Relaxed structures from a DFT study of interstitial H near the interface of SiO2 on Si0.75Ge0.25(110) strained to Si

They can include metastable forms and reference structures, such as a clean host or a free molecule. Learned potentials proposed many of the starting structures, and made any amorphous part.

A periodic cell (Ge24H7O73Si128, charge -1), relaxed in r2SCAN:
232
Lattice="10.8886 0 0 0 11.5491 0 -0.1192 0.8476 31.2664" pbc="T T T"
Si 1.499 4.093 0.528
Si 1.487 0.327 0.604
Si 7.932 2.164 0.611
Si 7.964 6.081 0.613
Si 1.459 7.903 0.644
Si 2.854 6.037 0.664
Si 2.722 9.886 0.693
Si 6.628 0.22 0.836
Si 2.898 2.206 0.757
Si 6.681 4.137 0.82
Si 6.707 8.039 0.827
Si 8.07 9.939 0.794
Si 9.49 2.207 2.438
Si 0.016 4.125 2.442
Si 9.491 6.03 2.449
Si 0.002 0.309 2.491
Ge 0.013 7.957 2.562
Si 9.536 9.931 2.608
Si 4.023 6.05 2.697
Si 3.986 9.911 2.682
Si 5.347 0.254 2.768
Si 4.042 2.186 2.773
Ge 5.402 4.127 2.796
Ge 5.391 7.998 2.779
Si 1.236 0.278 4.529
Si 8.159 2.2 4.452
Si 1.281 4.166 4.478
Si 8.199 6.051 4.482
Si 6.781 0.297 4.606
Ge 2.613 2.206 4.635
Si 6.853 4.136 4.647
Si 2.666 6.052 4.592
Si 1.297 7.951 4.602
Ge 2.644 9.909 4.627
Ge 8.182 9.911 4.592
Si 6.82 7.952 4.659
Si 10.851 0.254 6.497
Ge 9.463 2.178 6.468
Ge -0.022 4.159 6.485
Si 5.469 4.154 6.547
Si 4.077 6.051 6.497
Si 9.494 6.097 6.456
Si 10.862 7.989 6.543
Si 5.456 0.267 6.552
Ge 4.073 2.217 6.584
Si 5.432 7.98 6.562
Si 4.079 9.908 6.558
Si 9.51 9.899 6.57
Ge 8.126 6.073 8.418
Ge 1.34 0.279 8.462
Si 6.789 0.276 8.484
Si 2.7 2.232 8.527
Si 8.126 2.2 8.459
Si 1.331 4.118 8.474
Si 6.774 4.113 8.486
Ge 2.716 6.062 8.469
Si 1.335 8.008 8.473
Si 6.749 8.016 8.517
Si 2.737 9.886 8.501
Si 8.147 9.909 8.491
Si -0.03 0.283 10.434
Si 9.488 2.199 10.387
Si -0.011 4.099 10.407
Si 4.077 6.099 10.426
Ge 9.543 6.076 10.399
Si 0.018 8.035 10.433
Si 9.511 9.915 10.411
Ge 5.406 11.828 10.443
Si 4.012 2.215 10.462
Ge 5.418 4.138 10.454
Si 5.431 8.001 10.474
Si 4.034 9.876 10.474
Si 8.134 2.205 12.319
Si 1.328 4.114 12.348
Si 2.685 2.197 12.395
Si 6.781 4.107 12.412
Ge 2.682 6.082 12.353
Ge 8.133 6.069 12.387
Si 1.314 8.04 12.409
Si 6.742 8.012 12.435
Si 2.715 9.92 12.433
Ge 8.163 9.918 12.388
Si 1.343 11.82 12.359
Si 6.771 11.85 12.404
Ge 9.537 2.212 14.237
Si 4.042 2.184 14.324
Si 5.419 4.084 14.331
Si 0.012 4.158 14.289
Ge 4.107 6.089 14.336
Si 9.549 6.077 14.297
Si 5.414 11.842 14.332
Si -0.026 8.008 14.354
Si 5.43 8.062 14.402
Si 4.016 9.942 14.434
Si 9.506 9.905 14.364
Ge 0.066 11.799 14.378
Si 1.454 4.106 16.153
Si 2.699 6.061 16.247
Ge 8.106 6.059 16.186
Si 6.778 11.849 16.248
Si 2.72 2.132 16.26
Ge 8.229 2.209 16.262
Si 6.76 4.099 16.25
Si 8.126 9.944 16.267
Ge 1.308 8.02 16.367
Si 6.748 8.036 16.368
Si 2.664 10.007 16.418
Si 1.211 11.877 16.485
Si 0.179 4.207 18.07
Si 9.528 5.973 18.063
Si 4.1 2.196 18.183
Si 9.656 2.338 18.199
Si 5.428 4.127 18.195
Si 4.032 6.006 18.158
Si 10.651 8.018 18.247
Si 9.376 10.018 18.246
Si 5.453 11.823 18.193
Si 5.332 7.935 18.317
Si 4.072 9.955 18.37
Si 10.711 11.86 18.795
O 8.557 2.84 19.338
O 1.373 11.48 19.323
H 3.222 2.205 19.391
O 8.578 5.579 19.363
O 1.062 4.35 19.481
O 3.13 6 19.542
O 8.314 9.96 19.529
O 6.333 4.198 19.584
O 6.387 11.773 19.556
O 6.08 7.651 19.787
Si 7.915 4.202 19.913
O 3.427 10.128 19.903
H 10.157 11.947 20.211
Si 1.935 5.356 20.408
Si 0.335 7.96 20.507
Si 1.999 10.608 20.531
Si 7.326 10.823 20.464
O 1.188 9.271 20.942
O 1.041 6.568 20.996
H 9.933 8.041 21.223
Si 6.059 8.165 21.309
O 6.514 9.718 21.335
O 8.208 4.174 21.483
O 8.018 11.826 21.528
O 2.527 4.534 21.662
O 2.035 11.474 21.899
O 4.588 8.122 22.004
O 6.979 7.212 22.277
O 3.12 2.121 22.6
O 4.973 4.002 22.589
Si 3.375 3.712 22.732
Si 8.724 4.601 22.926
Si 7.679 0.811 23.007
O 6.6 2.007 23.019
O 9.187 6.162 23.016
Si 2.11 0.973 23.121
O 9.975 3.702 23.391
Si 8.091 7.276 23.464
O 0.717 1.665 23.596
Si 6.098 3.416 23.611
Si 4.424 8.297 23.6
O 8.396 8.872 23.649
O 9.033 1.259 23.744
O 7.397 4.356 23.85
O 6.997 11.171 23.837
O 3.177 9.239 23.968
Si 10.216 2.276 24.126
O 4.118 6.832 24.239
O 5.791 8.912 24.236
O 2.945 4.078 24.266
Si 7.2 9.697 24.411
O 2.688 11.758 24.438
H 0.366 9.199 24.726
O 0.773 10.062 24.823
Si 2.374 10.251 24.945
O 7.812 6.854 25.032
O 5.348 3.281 25.055
Si 3.896 3.801 25.556
O 10.126 2.542 25.738
Si 3.603 6.684 25.768
O 1.999 6.948 25.854
O 7.562 9.878 25.981
O 10.282 7.171 26.106
O 9.08 4.891 26.314
O 3.991 5.221 26.343
Si 8.803 6.484 26.26
O 3.252 2.673 26.502
O 2.852 10.016 26.486
H 6.687 12.24 26.479
O 4.361 7.839 26.595
Si 9.465 3.438 26.913
Si 0.791 7.04 26.92
Si 6.759 10.874 26.992
O 5.286 10.284 27.198
Si 4.052 9.275 27.277
O 8.126 2.806 27.589
O 8.132 7.043 27.617
O 1.365 1.308 27.778
Si 2.642 2.281 27.93
O 0.846 5.767 27.888
O 1.007 8.31 27.883
O 10.476 3.572 28.179
O 7.469 10.87 28.447
O 9.856 12.032 28.536
O 2.168 3.635 28.694
O 9.678 9.429 28.703
O 3.731 1.489 28.834
Si 0.779 4.457 28.806
O 3.832 8.891 28.842
O 7.367 4.956 28.899
Si 0.53 12.13 28.95
O 5.928 2.836 29.047
Si 7.451 3.357 28.958
Si 7.418 6.555 28.974
O 5.913 7.157 29.066
Si 0.353 9.187 29.052
O 1.105 10.622 29.121
Si 8.928 10.814 29.086
Si 4.756 7.996 29.837
Si 4.799 2.069 29.899
O 8.304 2.917 30.279
O 8.312 6.982 30.271
O 0.653 1.342 30.377
O 0.535 4.85 30.358
O 0.473 8.518 30.516
O 3.779 6.981 30.641
O 8.867 10.911 30.693
O 5.516 0.911 30.768
O 5.506 9.009 30.847
H 3.547 10.751 30.82
O 3.999 3.061 30.897
H 5.588 5.035 30.969

A periodic cell (Ge24H7O73Si128, charge -1), relaxed in r2SCAN:
232
Lattice="10.8886 0 0 0 11.5491 0 -0.1192 0.8476 31.2664" pbc="T T T"
Si 1.504 4.103 0.533
Si 1.491 0.33 0.612
Si 7.936 2.165 0.615
Si 7.964 6.082 0.633
Si 1.46 7.907 0.644
Si 2.86 6.044 0.668
Si 2.725 9.889 0.695
Si 6.632 0.22 0.834
Si 2.899 2.21 0.759
Si 6.682 4.136 0.825
Si 6.71 8.041 0.837
Si 8.075 9.939 0.797
Si 9.494 2.206 2.438
Si 0.019 4.124 2.444
Si 0.004 0.308 2.497
Si 9.495 6.029 2.459
Ge 0.015 7.956 2.562
Si 9.538 9.93 2.612
Si 4.026 6.052 2.7
Si 3.987 9.911 2.683
Si 5.348 0.253 2.764
Si 4.042 2.185 2.775
Ge 5.4 4.125 2.797
Ge 5.393 8 2.786
Si 8.162 2.197 4.449
Si 1.236 0.274 4.535
Si 1.283 4.162 4.481
Si 8.2 6.046 4.488
Si 6.783 0.294 4.6
Ge 2.613 2.202 4.636
Si 6.855 4.131 4.645
Si 2.667 6.049 4.593
Si 1.298 7.947 4.601
Ge 2.643 9.906 4.626
Ge 8.183 9.908 4.594
Si 6.822 7.949 4.663
Si 5.457 0.261 6.544
Si 10.85 0.25 6.503
Ge 9.462 2.173 6.467
Si 5.469 4.146 6.542
Ge -0.021 4.152 6.487
Si 4.078 6.044 6.496
Si 9.494 6.089 6.46
Si 10.861 7.982 6.54
Ge 4.074 2.211 6.583
Si 5.432 7.973 6.563
Si 4.08 9.902 6.554
Si 9.511 9.894 6.572
Ge 8.122 6.061 8.419
Ge 1.341 0.269 8.469
Si 6.789 0.27 8.472
Si 2.7 2.222 8.525
Si 8.129 2.191 8.459
Si 1.331 4.108 8.476
Si 6.773 4.1 8.477
Ge 2.717 6.05 8.467
Si 1.336 7.997 8.468
Si 6.749 8.008 8.517
Si 2.737 9.877 8.494
Si 8.145 9.902 8.49
Si 9.477 2.185 10.395
Si -0.016 4.079 10.406
Ge 5.421 4.123 10.445
Si 4.08 6.085 10.423
Ge 9.54 6.058 10.398
Si 0.009 8.017 10.419
Si 9.512 9.903 10.407
Si -0.036 11.825 10.438
Ge 5.411 11.817 10.43
Si 4.012 2.202 10.459
Si 5.43 7.989 10.471
Si 4.035 9.866 10.463
Ge 2.669 6.059 12.338
Si 2.674 2.184 12.387
Si 8.18 2.193 12.359
Si 1.31 4.095 12.355
Si 6.799 4.076 12.388
Ge 8.133 6.049 12.39
Si 1.304 8.013 12.389
Si 6.75 7.994 12.427
Si 2.69 9.898 12.403
Ge 8.165 9.902 12.385
Si 1.327 11.809 12.373
Si 6.795 11.851 12.373
Si 4.058 2.163 14.291
Si -0.019 4.105 14.281
Si 5.423 4.071 14.286
Si 9.547 6.048 14.304
Ge 4.101 6.065 14.313
Si -0.027 7.976 14.342
Ge -0.024 11.842 14.348
Si 5.407 11.802 14.265
Ge 9.387 2.236 14.427
Si 5.43 8.03 14.386
Si 4.019 9.908 14.366
Si 9.509 9.878 14.366
Si 1.466 4.106 16.114
Si 6.692 4.125 16.235
Ge 8.095 6.036 16.197
Si 8.089 9.889 16.243
Si 6.692 11.738 16.208
Si 2.778 2.17 16.254
Si 2.751 6.028 16.265
Ge 1.327 7.97 16.343
Si 1.35 11.85 16.321
Si 6.712 7.999 16.378
Si 2.712 9.927 16.367
Ge 7.934 2.152 16.686
Si 0.231 4.213 18.048
H 7.066 2.046 18.103
Si 9.551 5.957 18.052
Si 4.127 2.178 18.198
Si 5.456 4.109 18.23
Si 4.054 5.99 18.221
Si 10.688 7.998 18.233
Si 9.418 9.992 18.158
Si 5.439 11.779 18.201
Si 9.724 2.36 18.276
Si -0.013 11.829 18.27
Si 5.307 7.942 18.354
Si 3.997 9.96 18.379
H 3.189 2.159 19.363
O 8.673 5.563 19.399
O 6.477 4.125 19.536
O 1.103 4.368 19.462
O 8.879 2.853 19.618
O 3.113 6.07 19.579
O 8.537 10.106 19.558
O 0.871 11.56 19.638
O 6.369 11.636 19.562
O 6.12 7.681 19.799
O 3.113 10.196 19.773
Si 8.028 4.188 19.975
Si 1.934 5.373 20.423
Si 0.27 7.926 20.526
Si 7.425 10.836 20.466
Si 1.777 10.622 20.593
O 1.001 6.551 21.024
O 1.045 9.255 21.056
H 9.823 7.94 21.157
Si 6.133 8.176 21.328
O 6.71 9.685 21.356
O 8.074 11.899 21.501
O 8.134 4.278 21.562
O 2.544 4.538 21.66
O 4.648 8.22 21.998
O 2.003 11.463 21.953
O 6.994 7.201 22.324
O 3.132 2.122 22.588
O 4.989 4.012 22.601
Si 3.389 3.714 22.73
Si 7.716 0.846 22.994
O 6.641 2.042 23.017
Si 8.719 4.634 22.994
Si 2.118 0.993 23.146
O 9.211 6.184 23.101
O 9.973 3.715 23.403
Si 8.103 7.297 23.515
O 0.739 1.706 23.624
Si 6.112 3.433 23.632
Si 4.457 8.349 23.599
O 8.424 8.89 23.676
O 9.065 1.263 23.757
O 7.021 11.192 23.791
O 7.403 4.37 23.931
O 3.207 9.285 23.97
Si 10.231 2.298 24.148
O 4.133 6.876 24.215
O 2.946 4.08 24.258
O 5.819 8.95 24.256
Si 7.229 9.738 24.413
O 2.708 11.794 24.466
H 0.391 9.226 24.712
O 0.795 10.088 24.826
Si 2.395 10.28 24.958
O 5.339 3.265 25.059
O 7.803 6.89 25.08
Si 3.893 3.812 25.553
Si 3.616 6.709 25.744
O 10.134 2.564 25.756
O 2.011 6.973 25.838
O 7.592 9.95 25.976
O 10.293 7.188 26.113
O 9.089 4.914 26.33
O 4.004 5.244 26.313
Si 8.815 6.507 26.287
H 6.665 0.732 26.502
O 3.24 2.7 26.509
O 2.867 10.032 26.496
O 4.373 7.854 26.586
Si 9.471 3.46 26.93
Si 0.81 7.055 26.915
Si 6.765 10.911 27.001
O 5.305 10.289 27.195
Si 4.069 9.284 27.28
O 8.132 2.82 27.596
O 8.16 7.064 27.651
O 1.367 1.323 27.785
Si 2.643 2.295 27.939
O 0.876 5.773 27.872
O 1.022 8.319 27.885
O 10.48 3.595 28.194
O 7.475 10.894 28.454
O 9.861 12.045 28.544
O 2.174 3.644 28.713
O 9.687 9.442 28.696
O 3.739 1.499 28.83
Si 0.791 4.478 28.811
O 3.848 8.896 28.841
O 7.378 4.967 28.906
O 5.931 2.851 29.049
Si 7.455 3.367 28.965
Si 7.43 6.565 28.994
Si 0.535 12.14 28.956
O 5.923 7.163 29.074
Si 0.361 9.197 29.051
O 1.112 10.632 29.12
Si 8.935 10.824 29.09
Si 4.764 8.001 29.843
Si 4.805 2.076 29.9
O 8.307 2.92 30.283
O 8.32 6.987 30.294
O 0.657 1.348 30.385
O 0.544 4.882 30.358
O 0.477 8.526 30.514
O 3.783 6.987 30.641
O 8.874 10.908 30.697
O 5.525 0.914 30.761
H 3.549 10.754 30.821
O 4.003 3.061 30.901
O 5.511 9.013 30.855
H 5.595 5.037 30.969

A periodic cell (Ge24H7O73Si128, charge -1), relaxed in r2SCAN:
232
Lattice="10.8886 0 0 0 11.5491 0 -0.1192 0.8476 31.2664" pbc="T T T"
Si 1.512 4.107 0.548
Si 1.496 0.333 0.622
Si 7.936 2.17 0.639
Si 7.97 6.088 0.632
Si 2.866 6.048 0.682
Si 1.466 7.91 0.654
Si 2.73 9.892 0.709
Si 2.903 2.213 0.777
Si 6.685 4.144 0.838
Si 6.714 8.046 0.841
Si 8.079 9.945 0.806
Si 6.634 0.224 0.855
Si 0.007 0.312 2.508
Si 9.497 2.211 2.46
Si 0.021 4.13 2.457
Si 9.496 6.033 2.466
Ge 0.018 7.96 2.572
Si 9.54 9.933 2.623
Si 4.03 6.058 2.715
Si 3.99 9.914 2.698
Si 5.351 0.257 2.785
Si 4.046 2.191 2.792
Ge 5.405 4.132 2.811
Ge 5.399 8.004 2.794
Si 1.239 0.278 4.546
Si 8.163 2.202 4.472
Si 1.285 4.167 4.494
Si 8.203 6.051 4.5
Si 6.785 0.298 4.622
Si 2.668 6.055 4.607
Si 1.298 7.952 4.614
Ge 2.646 9.909 4.641
Ge 8.186 9.912 4.607
Ge 2.615 2.207 4.651
Si 6.857 4.137 4.661
Si 6.825 7.954 4.675
Si 10.853 0.253 6.515
Ge 9.467 2.177 6.488
Ge -0.018 4.158 6.502
Si 4.078 6.05 6.511
Si 9.495 6.094 6.475
Si 5.457 0.266 6.565
Ge 4.073 2.216 6.6
Si 5.47 4.152 6.558
Si -0.026 7.987 6.556
Si 5.434 7.978 6.576
Si 4.081 9.906 6.57
Si 9.511 9.898 6.587
Ge 8.125 6.067 8.437
Ge 1.343 0.274 8.481
Si 6.786 0.275 8.498
Si 2.703 2.227 8.545
Si 8.124 2.197 8.477
Si 1.333 4.113 8.491
Si 6.77 4.109 8.497
Ge 2.717 6.057 8.484
Si 1.337 8.004 8.485
Si 6.748 8.01 8.531
Si 2.74 9.882 8.511
Si 8.14 9.906 8.503
Si 9.483 2.195 10.407
Si -0.014 4.093 10.422
Si 4.076 6.093 10.441
Ge 9.543 6.072 10.417
Si 0.012 8.03 10.436
Si 9.502 9.906 10.423
Si 10.847 11.823 10.447
Si 4.008 2.208 10.484
Ge 5.417 4.13 10.464
Si 5.434 7.992 10.49
Si 4.039 9.868 10.48
Ge 5.407 11.824 10.459
Si 8.129 2.201 12.34
Si 2.674 2.182 12.417
Si 1.323 4.106 12.36
Si 6.786 4.116 12.414
Ge 2.663 6.08 12.354
Ge 8.151 6.063 12.416
Si 1.295 8.028 12.415
Si 2.71 9.899 12.429
Ge 8.16 9.902 12.404
Si 1.344 11.801 12.361
Si 6.773 11.838 12.422
Si 6.744 7.993 12.453
Si 4.057 2.188 14.326
Ge 9.547 2.223 14.254
Si 5.393 4.113 14.294
Si 0.012 4.172 14.303
Ge 4.087 6.099 14.332
Si 5.422 11.841 14.349
Si 9.502 6.059 14.379
Si -0.04 7.968 14.367
Si 5.433 8.046 14.421
Si 4.041 9.933 14.4
Si 9.487 9.86 14.395
Ge 0.021 11.775 14.352
Si 1.451 4.096 16.169
Ge 7.967 5.863 16.207
Ge 8.266 2.146 16.282
Si 2.784 2.176 16.294
H 5.598 2.393 16.291
Si 6.492 3.746 16.314
Si 2.729 6.032 16.282
Si 8.062 9.875 16.27
Si 6.77 11.818 16.277
Si 1.352 11.861 16.347
Si 6.733 7.948 16.394
Ge 1.306 7.973 16.374
Si 2.708 9.928 16.385
Si 9.476 5.939 18.023
Si 0.18 4.218 18.085
Si 9.685 2.334 18.196
Si 4.016 6.016 18.244
Si 9.411 9.965 18.166
Si 5.449 11.808 18.228
Si 4.072 2.169 18.289
Si 5.305 7.95 18.349
Si 10.651 7.962 18.256
Si -0.037 11.813 18.275
Si 5.384 4.115 18.358
Si 4.013 9.973 18.382
H 3.109 2.048 19.432
O 8.582 2.76 19.358
O 8.605 5.518 19.38
O 1.047 4.363 19.504
O 3.044 6.093 19.581
O 8.524 10.107 19.563
O 0.852 11.563 19.645
O 6.416 11.729 19.571
O 6.369 4.157 19.696
O 6.116 7.691 19.795
O 3.127 10.241 19.77
Si 7.965 4.142 19.945
Si 1.888 5.379 20.445
Si 0.254 7.93 20.538
Si 7.431 10.862 20.469
Si 1.777 10.63 20.589
O 1.071 9.247 21.038
O 0.958 6.55 21.063
H 9.815 7.992 21.184
Si 6.123 8.197 21.319
O 6.674 9.718 21.338
O 8.341 4.103 21.5
O 8.104 11.895 21.522
O 2.522 4.548 21.673
O 4.64 8.228 21.998
O 1.987 11.458 21.961
O 6.988 7.214 22.305
O 3.106 2.122 22.587
O 4.968 3.999 22.581
Si 3.37 3.711 22.731
Si 8.762 4.606 22.949
Si 7.716 0.847 23.005
O 6.612 2.019 23.009
O 9.203 6.172 23.025
Si 2.106 0.986 23.154
O 10.009 3.746 23.489
Si 8.108 7.277 23.487
O 0.727 1.687 23.647
Si 6.103 3.428 23.598
Si 4.459 8.348 23.6
O 8.429 8.87 23.671
O 9.044 1.306 23.778
O 7.396 4.378 23.82
O 7.044 11.181 23.803
O 3.212 9.284 23.979
Si 10.236 2.302 24.187
O 4.136 6.874 24.216
O 2.95 4.073 24.267
O 5.826 8.943 24.253
Si 7.24 9.721 24.415
O 2.713 11.792 24.47
H 0.41 9.222 24.673
O 0.802 10.081 24.841
O 5.361 3.291 25.046
Si 2.402 10.28 24.966
O 7.826 6.851 25.051
Si 3.911 3.814 25.554
Si 3.62 6.71 25.746
O 10.147 2.534 25.8
O 2.016 6.972 25.843
O 7.599 9.925 25.981
O 10.296 7.163 26.115
O 9.082 4.887 26.339
O 4.012 5.247 26.316
Si 8.817 6.483 26.28
O 3.275 2.698 26.519
O 2.877 10.037 26.505
H 6.678 12.264 26.484
O 4.379 7.855 26.586
Si 0.813 7.049 26.919
Si 9.477 3.444 26.958
Si 6.777 10.899 26.999
O 5.317 10.282 27.208
Si 4.076 9.283 27.286
O 8.139 2.806 27.627
O 8.149 7.049 27.636
O 1.385 1.324 27.789
Si 2.662 2.296 27.944
O 0.887 5.771 27.881
O 1.016 8.318 27.885
O 10.485 3.597 28.22
O 7.489 10.902 28.451
O 9.877 12.048 28.551
O 2.187 3.645 28.714
O 9.692 9.446 28.712
O 3.749 1.499 28.845
Si 0.804 4.478 28.823
O 3.85 8.891 28.846
O 7.388 4.964 28.922
Si 7.462 3.365 28.99
Si 7.433 6.563 28.993
Si 0.552 12.14 28.96
O 5.937 2.853 29.075
O 5.926 7.159 29.079
Si 0.367 9.198 29.056
O 1.124 10.631 29.123
Si 8.944 10.832 29.097
Si 4.769 8 29.849
Si 4.808 2.077 29.919
O 8.314 2.923 30.31
O 8.323 6.994 30.291
O 0.675 1.348 30.389
O 0.562 4.885 30.37
O 0.488 8.527 30.52
O 3.789 6.989 30.655
O 8.874 10.923 30.704
O 5.525 0.916 30.785
H 3.554 10.757 30.834
O 4.003 3.064 30.916
O 5.518 9.015 30.857
H 5.596 5.037 30.984

A periodic cell (Ge24H7O73Si128, charge -1), relaxed in r2SCAN:
232
Lattice="10.8886 0 0 0 11.5491 0 -0.1192 0.8476 31.2664" pbc="T T T"
Si 1.504 4.102 0.538
Si 1.492 0.33 0.613
Si 7.932 2.166 0.633
Si 7.966 6.084 0.626
Si 1.463 7.907 0.642
Si 2.859 6.043 0.675
Si 2.726 9.89 0.7
Si 6.629 0.221 0.85
Si 2.898 2.212 0.77
Si 6.682 4.141 0.833
Si 6.711 8.042 0.835
Si 8.074 9.942 0.797
Si 0.018 4.13 2.45
Si 0.004 0.313 2.499
Si 9.494 2.212 2.45
Si 9.494 6.035 2.458
Ge 0.015 7.961 2.561
Si 9.538 9.935 2.612
Si 4.026 6.057 2.707
Si 3.987 9.914 2.69
Si 5.346 0.257 2.778
Si 4.043 2.191 2.784
Ge 5.402 4.132 2.806
Ge 5.395 8.004 2.786
Si 1.238 0.282 4.538
Si 8.159 2.205 4.459
Si 1.283 4.171 4.486
Si 8.2 6.056 4.49
Si 6.782 0.301 4.613
Ge 2.613 2.211 4.645
Si 2.666 6.059 4.599
Si 1.296 7.955 4.604
Ge 2.643 9.913 4.633
Ge 8.184 9.916 4.594
Si 6.854 4.141 4.655
Si 6.822 7.958 4.666
Si 10.852 0.259 6.505
Ge 9.464 2.183 6.472
Ge -0.021 4.164 6.492
Si 4.077 6.057 6.502
Si 9.494 6.101 6.464
Si 10.861 7.994 6.546
Si 5.457 0.271 6.56
Ge 4.074 2.221 6.593
Si 5.468 4.159 6.554
Si 5.433 7.986 6.567
Si 4.079 9.913 6.563
Si 9.51 9.905 6.572
Ge 8.122 6.078 8.424
Ge 1.342 0.283 8.471
Si 6.784 0.282 8.494
Si 2.701 2.236 8.537
Si 8.123 2.204 8.457
Si 1.332 4.122 8.48
Si 6.772 4.117 8.492
Ge 2.715 6.067 8.472
Si 1.334 8.014 8.477
Si 6.749 8.024 8.52
Si 2.739 9.891 8.505
Si 8.144 9.918 8.488
Si -0.035 0.29 10.44
Si 9.482 2.204 10.382
Si -0.016 4.104 10.41
Si 4.083 6.106 10.424
Ge 9.54 6.082 10.402
Si 0.013 8.042 10.433
Si 9.506 9.923 10.407
Ge 5.417 0.287 10.466
Si 4.01 2.215 10.473
Ge 5.414 4.139 10.458
Si 5.431 8.01 10.476
Si 4.037 9.888 10.476
Si 8.118 2.2 12.3
Si 1.333 4.127 12.341
Ge 2.681 6.092 12.342
Si 2.689 2.209 12.414
Si 6.777 4.109 12.415
Ge 8.126 6.071 12.387
Si 1.318 8.048 12.403
Si 6.743 8.017 12.438
Si 2.72 9.93 12.435
Ge 8.146 9.936 12.372
Si 1.349 11.829 12.363
Si 6.74 11.86 12.461
Ge 9.538 2.259 14.196
Si 4.087 2.147 14.312
Si 5.409 4.086 14.329
Si 0.025 4.184 14.283
Ge 4.097 6.091 14.328
Si 9.528 6.084 14.307
Si -0.031 8.002 14.342
Si 9.484 9.884 14.344
Ge 0.011 11.807 14.347
Si 5.412 8.067 14.392
Si 4.066 9.991 14.394
Si 5.522 11.857 14.485
Ge 8.251 2.293 16.208
Si 1.453 4.111 16.159
Si 6.746 4.132 16.25
Ge 8.075 6.092 16.203
Si 8.105 9.895 16.23
Si 2.777 2.179 16.258
Si 2.714 6.055 16.259
Si 1.344 11.861 16.347
Ge 1.288 7.993 16.362
Si 6.69 8.047 16.376
Si 2.699 9.932 16.354
Si 6.987 11.878 16.631
H 7.899 11.942 17.962
Si 0.189 4.221 18.085
Si 9.521 5.971 18.06
Si 4.084 2.202 18.234
Si 9.667 2.361 18.155
Si 5.442 4.117 18.22
Si 4.042 6.005 18.186
Si 9.363 9.998 18.175
Si 10.654 8.012 18.268
Si -0.07 11.834 18.266
Si 5.377 11.789 18.328
Si 5.288 7.965 18.355
Si 3.941 9.961 18.38
H 3.134 2.289 19.387
O 8.599 2.778 19.352
O 8.598 5.533 19.368
O 1.048 4.392 19.505
O 8.417 10.053 19.54
O 6.372 4.145 19.597
O 3.134 6.008 19.565
O 0.816 11.61 19.649
O 6.103 7.685 19.791
O 3.018 10.166 19.756
O 6.192 11.642 19.765
Si 7.955 4.15 19.921
Si 1.938 5.375 20.436
Si 0.256 7.921 20.54
Si 7.367 10.817 20.499
Si 1.706 10.639 20.589
O 1.064 6.593 21.046
O 0.944 9.297 21.086
H 9.807 7.873 21.165
Si 6.124 8.145 21.333
O 6.705 9.646 21.41
O 8.268 4.125 21.487
O 8.098 11.856 21.511
O 2.533 4.533 21.674
O 4.635 8.172 21.994
O 1.962 11.456 21.96
O 6.983 7.147 22.307
O 3.114 2.108 22.581
O 4.983 3.974 22.58
Si 3.383 3.697 22.73
Si 8.745 4.582 22.937
Si 7.722 0.81 22.998
O 6.63 1.993 23.011
O 9.209 6.139 23.032
Si 2.113 0.979 23.154
O 9.993 3.697 23.432
Si 8.106 7.243 23.487
Si 6.111 3.397 23.604
Si 4.459 8.314 23.596
O 0.737 1.672 23.66
O 8.429 8.837 23.656
O 9.064 1.249 23.763
O 7.403 4.345 23.837
O 7.044 11.152 23.802
O 3.225 9.274 23.958
H 0.416 9.617 24.119
Si 10.229 2.277 24.173
O 4.129 6.847 24.22
O 5.829 8.905 24.244
O 2.961 4.056 24.265
Si 7.24 9.687 24.404
O 2.718 11.762 24.454
O 0.825 9.919 24.933
O 5.363 3.256 25.047
O 7.811 6.829 25.048
Si 2.411 10.248 24.962
Si 3.917 3.794 25.555
O 10.126 2.528 25.78
Si 3.615 6.684 25.75
O 2.014 6.929 25.842
O 7.599 9.891 25.97
O 10.28 7.139 26.113
O 9.059 4.871 26.333
O 4.027 5.224 26.318
Si 8.806 6.468 26.278
O 3.272 2.679 26.514
O 2.877 10.033 26.501
H 6.689 12.236 26.464
O 4.366 7.839 26.585
Si 9.465 3.433 26.948
Si 0.801 7.049 26.901
Si 6.781 10.872 26.984
O 5.318 10.262 27.193
Si 4.072 9.27 27.281
O 8.133 2.79 27.623
O 8.134 7.039 27.63
O 1.375 1.32 27.783
Si 2.652 2.292 27.941
O 0.867 5.781 27.886
O 1.02 8.318 27.867
O 10.481 3.588 28.203
O 7.487 10.88 28.439
O 9.87 12.037 28.543
O 2.179 3.647 28.7
O 9.691 9.434 28.706
O 3.735 1.494 28.847
Si 0.793 4.479 28.811
O 3.847 8.887 28.843
O 7.382 4.953 28.919
Si 7.455 3.354 28.984
Si 7.425 6.553 28.988
Si 0.37 9.19 29.041
Si 0.544 12.134 28.954
O 5.93 2.845 29.067
O 5.918 7.148 29.077
O 1.121 10.626 29.116
Si 8.941 10.818 29.088
Si 4.764 7.994 29.845
Si 4.8 2.073 29.915
O 8.308 2.913 30.304
O 8.317 6.987 30.285
O 0.666 1.342 30.383
O 0.55 4.87 30.363
O 0.493 8.52 30.506
O 3.784 6.984 30.651
O 8.867 10.915 30.694
O 5.518 0.914 30.781
H 3.553 10.756 30.828
O 4 3.065 30.911
O 5.514 9.01 30.852
H 5.591 5.035 30.98
